[r2SCAN meta-GGA] low-density non-crystalline InGaZnO4 (mass density 5.53 g/cm³), O atom (bonded to 1 Ga and 3 Zn; 3.59 Å from the defect) at an O vacancy (charge +2; the missing O was bonded to 2 In and 1 Ga; nearest metals In at 2.1 Å, In at 2.5 Å, Ga at 2.6 Å, Ga at 3.2 Å and Zn at 3.6 Å) (remark: not checked against measurements; a learned potential made the glass; includes a lasting rearrangement of the glass; without the cell's charged background, about 0.2 eV higher per unit of positive charge; with the core hole its sign may differ): initial-state O 1s binding-energy shift (relative to its element's mean in the defect-free film) = -0.29 eV, initial-state O 1s binding-energy shift (relative to the same atom without the defect) = 0.00 eV